Computed values

When Ti(0001)-supported Fe2 cluster (minimum-energy configuration found, non-reacted with the surface) is calculated with DFT (PBEsol) (remark: the same calculation in r2SCAN+rVV10 missed its lab check; includes a change of the slab's own moment; the program warned about an electronic state; the slab's magnetism may be an artefact; its magnetic state differs between methods), the binding energy per atom against isolated adatoms (positive if bound) is -0.05 eV and the energy to detach one atom as an isolated adatom is -0.09 eV.
We ran r²SCAN+rVV10 on a cluster of 2 cobalt atoms on the (101) face of α-cristobalite SiO2 bearing 4.9 silicon-hydrogen bonds per square nanometer (minimum-energy configuration found, non-reacted with the surface) (remark: this method missed its lab check; rests on an intact structure that is metastable against reacting with the surface; the flat form may be barely stable, or a saddle) and found that its binding energy per atom against isolated adatoms (positive if bound) is 1.16 eV, its energy to detach one atom as an isolated adatom is 2.32 eV and its binding energy per atom against free atoms (positive if bound) is 1.60 eV.
We ran HSE06+D3(BJ)//r²SCAN+rVV10 on a supported Bi_6 cluster on a single layer of MoTe2 (minimum-energy configuration found, non-reacted with the surface) (remark: the same calculation in r2SCAN+rVV10 missed its lab check) and found that its binding energy per atom against isolated adatoms (positive if bound) is 1.72 eV, its binding energy per atom against free atoms (positive if bound) is 2.40 eV and its energy to split into adsorbed clusters of 4 and 2 atoms is 1.53 eV.
When a 3-atom Zn cluster on bare TiN(100) (lowest form found, unreacted with the surface) is calculated with r²SCAN+rVV10 (remark: this method missed its lab check), the binding energy per atom against isolated adatoms (positive if bound) is 0.36 eV, the energy to detach one atom as an isolated adatom is 0.66 eV, the energy per atom relative to the bulk metal is 0.91 eV and the binding energy per atom against free atoms (positive if bound) is 0.78 eV.
We ran DFT (PBEsol) on supported Mg_2 cluster on bare β-phase Mo2N(001) (minimum-energy configuration found, non-reacted with the surface) (remark: the same calculation in r2SCAN+rVV10 missed its lab check) and found that its binding energy per atom against isolated adatoms (positive if bound) is 0.12 eV, its energy to detach one atom as an isolated adatom is 0.24 eV, its energy per atom relative to the bulk metal is -0.25 eV and its binding energy per atom against free atoms (positive if bound) is 1.96 eV.
When a 2-atom Sb cluster on bare β-Si3N4(0001) (lowest form found, unreacted with the surface) is calculated with HSE06+D3(BJ)//r²SCAN+rVV10 (remark: the same calculation in r2SCAN+rVV10 missed its lab check; the surface is metastable, as it has a lower form), the binding energy per atom against isolated adatoms (positive if bound) is 0.76 eV, the energy to detach one atom as an isolated adatom is 1.52 eV and the binding energy per atom against free atoms (positive if bound) is 4.00 eV.
When a cluster of 2 Pd atoms on the clean (100) surface of distorted cubic TaN (minimum-energy configuration found, non-reacted with the surface) is calculated with RPBE (remark: the same calculation in r2SCAN+rVV10 missed its lab check; a soft, vacancy-free slab, unlike the real crystal), the binding energy per atom against isolated adatoms (positive if bound) is 0.19 eV, the energy to detach one atom as an isolated adatom is 0.38 eV and the binding energy per atom against free atoms (positive if bound) is 2.59 eV.
When a 2-atom Ni cluster on Si(111), with one H on each top Si atom (lowest form found, including any reaction with the surface) is calculated with r²SCAN+rVV10 (remark: this method missed its lab check; an atom lies within the surface; the lowest form lies wholly beneath the top layer; includes the cost of raising sunken adatoms to the surface; it reacts with the surface, and a lower structure may well be missing), the binding energy per atom against isolated adatoms (positive if bound) is 0.02 eV.
When Al(111)-supported Mn3 cluster (minimum-energy configuration found, non-reacted with the surface) is calculated with DFT (PBEsol) (remark: the same calculation in r2SCAN+rVV10 missed its lab check), the binding energy per atom against isolated adatoms (positive if bound) is 0.66 eV and the binding energy per atom against free atoms (positive if bound) is 3.17 eV.
We ran r²SCAN+rVV10 on Sb_4 on clean MgO(100) (minimum-energy configuration found, non-reacted with the surface) (remark: this method missed its lab check) and found that its binding energy per atom against isolated adatoms (positive if bound) is 1.77 eV, its energy to detach one atom as an isolated adatom is 2.70 eV, its binding energy per atom against free atoms (positive if bound) is 2.45 eV and its energy to split into adsorbed clusters of 2 and 2 atoms is 2.69 eV.
We ran rev-vdW-DF2 on Pt_2 on bare wz-ZnO(10-10) (minimum-energy configuration found, non-reacted with the surface) (remark: the same calculation in r2SCAN+rVV10 missed its lab check; the intact adatom is only metastable) and found that its binding energy per atom against isolated adatoms (positive if bound) is 0.52 eV and its energy to detach one atom as an isolated adatom is 1.04 eV.
When a supported Nb_5 cluster on a single layer of MoSe2 (minimum-energy configuration found, non-reacted with the surface) is calculated with rev-vdW-DF2 (remark: the same calculation in r2SCAN+rVV10 missed its lab check), the binding energy per atom against isolated adatoms (positive if bound) is 2.46 eV, the energy to detach one atom as an isolated adatom is 3.62 eV and the energy per atom relative to the bulk metal is 2.44 eV.
We ran rev-vdW-DF2 on Zn_6 on clean GaN(10-10) (minimum-energy configuration found, non-reacted with the surface) (remark: the same calculation in r2SCAN+rVV10 missed its lab check; a larger cell may hold a lower, longer shape) and found that its binding energy per atom against isolated adatoms (positive if bound) is 0.12 eV, its energy to detach one atom as an isolated adatom is 0.00 eV, its energy per atom relative to the bulk metal is 0.14 eV, its binding energy per atom against free atoms (positive if bound) is 0.96 eV, its energy to split into adsorbed clusters of 4 and 2 atoms is 0.49 eV and its energy to split into adsorbed clusters of 3 and 3 atoms is 0.51 eV.
When a supported 6-atom Mg cluster on hydroxylated m-HfO2(-111) bearing 2.3 terminal and 2.3 bridging OH groups per square nanometre (minimum-energy configuration found, non-reacted with the surface) is calculated with HSE06+D3(BJ)//r²SCAN+rVV10 (remark: the same calculation in r2SCAN+rVV10 missed its lab check), the binding energy per atom against isolated adatoms (positive if bound) is 0.42 eV, the binding energy per atom against free atoms (positive if bound) is 1.17 eV and the energy to split into adsorbed clusters of 4 and 2 atoms is 0.18 eV.
When a 4-atom In cluster on bare NiAl(110) (lowest form found, unreacted with the surface) is calculated with RPBE (remark: the same calculation in r2SCAN+rVV10 missed its lab check), the binding energy per atom against isolated adatoms (positive if bound) is 0.04 eV, the energy to detach one atom as an isolated adatom is 0.09 eV, the binding energy per atom against free atoms (positive if bound) is 2.23 eV and the energy to split into adsorbed clusters of 2 and 2 atoms is 0.13 eV.
When Pd_2 on clean InP(110) (most stable structure found, including reactions with the surface) is calculated with DFT (PBEsol) (remark: the same calculation in r2SCAN+rVV10 missed its lab check; an atom lies within the surface; includes the cost of raising sunken adatoms to the surface; it reacts with the surface, and a lower structure may well be missing), the binding energy per atom against isolated adatoms (positive if bound) is 0.06 eV.
When a 6-atom Ag cluster on W(110), with half a layer of O in threefold hollows (2×1) (lowest form found, unreacted with the surface) is calculated with DFT (PBEsol) (remark: the same calculation in r2SCAN+rVV10 missed its lab check; a larger cell may hold a lower, longer shape), the binding energy per atom against isolated adatoms (positive if bound) is 0.02 eV, the energy to detach one atom as an isolated adatom is 0.05 eV, the energy per atom relative to the bulk metal is 0.61 eV, the binding energy per atom against free atoms (positive if bound) is 2.48 eV, the energy to split into adsorbed clusters of 4 and 2 atoms is -0.24 eV and the energy to split into adsorbed clusters of 3 and 3 atoms is -0.89 eV.
We ran DFT (PBEsol) on Zn_2 on ML 1T-PtSe2 (minimum-energy configuration found, non-reacted with the surface) (remark: the same calculation in r2SCAN+rVV10 missed its lab check) and found that its binding energy per atom against isolated adatoms (positive if bound) is 0.11 eV, its energy to detach one atom as an isolated adatom is 0.22 eV, its energy per atom relative to the bulk metal is 1.11 eV and its binding energy per atom against free atoms (positive if bound) is 0.48 eV.
We ran DFT (PBEsol) on a supported Zn_3 cluster on a single layer of MoS2 (minimum-energy configuration found, non-reacted with the surface) (remark: the same calculation in r2SCAN+rVV10 missed its lab check) and found that its binding energy per atom against isolated adatoms (positive if bound) is 0.30 eV, its energy to detach one atom as an isolated adatom is 0.62 eV, its energy per atom relative to the bulk metal is 1.12 eV and its binding energy per atom against free atoms (positive if bound) is 0.46 eV.
We ran RPBE on Rh(111)-supported Mg5 cluster (minimum-energy configuration found, non-reacted with the surface) (remark: the same calculation in r2SCAN+rVV10 missed its lab check; the program warned about an electronic state) and found that its binding energy per atom against isolated adatoms (positive if bound) is 0.00 eV, its energy to detach one atom as an isolated adatom is 0.01 eV, its energy per atom relative to the bulk metal is -0.74 eV, its binding energy per atom against free atoms (positive if bound) is 2.07 eV and its energy to split into adsorbed clusters of 3 and 2 atoms is -0.04 eV.
When Fe_4 on clean AlN(10-10) (minimum-energy configuration found, non-reacted with the surface) is calculated with HSE06+D3(BJ)//r²SCAN+rVV10 (remark: the same calculation in r2SCAN+rVV10 missed its lab check; the flat form isn't level), the binding energy per atom against isolated adatoms (positive if bound) is 0.28 eV, the binding energy per atom against free atoms (positive if bound) is 2.74 eV and the energy to split into adsorbed clusters of 2 and 2 atoms is 1.31 eV.